First-principles data

HSE06 ΔSCF on r²SCAN+rVV10 geometries gives a C atom (in C4H12N2Zr; bonded to 3 H and N; one of 4 alike) of the adsorbed product of the step O-H* + O-Zr(NMe2)3* → (O)2Zr(NMe2)2* + HNMe2 (earlier: Zr(NMe2)4 binds at O-H and loses NMe2 as HNMe2) on (0001)-oriented α-Al2O3 with its surface hydroxylated to 15.3 bridging OH per nm² (0.73 nm⁻² coverage) (remark: not checked against measurements; the product may have lower forms) a ΔEB C 1s relative to Zr(NMe2)4 in the gas phase, C with 3 H and N neighbours, averaged over 8 atoms of -1.12 eV.

r²SCAN ΔSCF on r²SCAN+rVV10 geometries gives a C atom (bonded to 3 H and N; one of 6 alike) of intact adsorbed HfCp(NMe2)3 on adsorbate-free CoSi2(111) cut to expose an intact Si-Co-Si sandwich layer (0.91 nm⁻² coverage) (remark: not checked against measurements; partly dissociated, with a bond stretched by over 18%) a ΔBE(C 1s) vs. C bonded to 3 H and N in HfCp(NMe2)3(g) (adsorbate-free surface work function added) of -0.14 eV and an initial-state part of the C 1s shift (relative to C bonded to 3 H and N in gaseous HfCp(NMe2)3, after adding the adsorbate-free surface's work function) of 1.82 eV.

PBEsol ΔSCF on r²SCAN+rVV10 geometries gives a C atom (bonded to H and 2 C, and to Mo of the surface; one of 2 alike) of intact adsorbed Ru(EtCp)2 on pristine molybdenum (110) substrate (0.89 nm⁻² coverage) (remark: not checked against measurements; partly dissociated, with a bond stretched by over 18%) a core-level C 1s binding-energy shift (relative to C bonded to H, 2 C and Ru in gaseous Ru(EtCp)2, the lower in binding energy of 2 such, after adding the adsorbate-free surface's work function) of -1.29 eV.

HSE06 ΔSCF on r²SCAN+rVV10 geometries gives a C atom (in C11H22HfN3; bonded to 2 C and Hf, and to Si of the surface) of reacted HfCp(NMe2)3 (split into C11H22HfN3 (on N and Si) and H (on N)) on bare β-Si3N4(0001) (coverage 0.67 per nm²) (remark: not checked against measurements; the surface is metastable, as it has a lower form; other products may be lower) a C 1s core-level shift (CLS) referenced to the C atom with H, 2 C and Hf neighbors in an isolated HfCp(NMe2)3 molecule of -0.25 eV.